{"compound": "MoPt2-type VNi₂", "system": "+1.6% (010) biaxial strain, out-of-plane dimension fixed", "method": "OFR2", "density of electronic states g(E) within roughly 0.2 eV on either side of the Fermi level [states/eV per atom]": 0.899, "mean magnitude of the group velocity on the Fermi surface [10⁵ m/s]": 3.291}
{"compound": "BaY₂S₂Se₂", "space_group": "Cccm", "method": "MACE-MPA-0 (machine-learned potential)", "remark": "without LO-TO splitting", "highest phonon wavenumber at q = 0 (without LO–TO splitting) [cm^-1]": 316}
{"compound": "D022 VPt₃", "space_group": "I4/mmm", "system": "+3% (100) biaxial strain, out-of-plane dimension fixed", "method": "r2SCAN", "lowest Γ-point phonon frequency excluding acoustic modes (imaginary reported as negative) [cm^-1]": 88.68}
{"compound": "AgGeSiP₃", "space_group": "Cm", "method": "PBEsol", "lowest Γ-point phonon frequency excluding acoustic modes (imaginary reported as negative) [cm^-1]": 36.80, "average lattice thermal conductivity at room temperature [W/m·K]": 9.389, "average lattice thermal conductivity of the isotopically pure crystal at room temperature [W/m·K]": 9.568}
{"compound": "Ga2AlTe3", "space_group": "C2/m", "system": "+2.4% uniaxial strain along [010]", "method": "PET-OMat-S+D3(BJ) (machine-learned potential)", "average volume per atom [Å^3/atom]": 30}
{"compound": "Nb₃Pd", "space_group": "P4/mmm", "method": "PBEsol+DMFT", "max. long-lived d moment (PM state) [μB]": 0.141, "largest instantaneous d-shell magnetic moment [μB]": 1.764, "m*/m_band": 1.133}
{"compound": "BaZrRhAl", "space_group": "F4̄3m", "method": "B3LYP", "average volume per atom [Å^3/atom]": 22}
{"compound": "ZnCd3Te4", "space_group": "P-43m", "method": "r2SCAN", "average lattice thermal conductivity at room temperature [W/m·K]": 5.214, "average lattice thermal conductivity of the isotopically pure crystal at room temperature [W/m·K]": 5.301}
{"compound": "Tl₂Li₃I₅", "space_group": "C2/m", "method": "LDA", "remark": "doubtful: this method may have relaxed the cell to another structure than the given one", "E_form [eV atom⁻¹]": -1.4}
{"compound": "TiTaW₂Si₂", "space_group": "Fmm2", "method": "r2SCAN", "λ": 0.693, "electron mean free path at room temperature [nm]": 2.672}
{"compound": "BaSr₂MgO", "space_group": "P4/mmm", "method": "HSE06", "average volume per atom [Å^3/atom]": 32}
{"compound": "MgCdZn₅Se₇", "space_group": "R3m", "method": "HSE06", "E_form [eV atom⁻¹]": -0.9}
{"compound": "Nb₂Ru₃Sn₂", "space_group": "R3m", "method": "HSE06", "E_form [eV atom⁻¹]": -0.5}
{"compound": "MnS", "space_group": "I-4m2", "method": "LDA", "net spin moment [μB/atom]": 0.0}
{"compound": "CaCuPtSi₂", "space_group": "I4̄m2", "system": "-1.2% (001) biaxial strain", "method": "HSE06", "calculated bandgap [eV]": 0.0}
{"compound": "In₂Al₂AsN₃", "space_group": "P3m1", "method": "PBEsol", "density of electronic states g(E) within roughly 0.2 eV on either side of the Fermi level [states/eV per atom]": 0.185}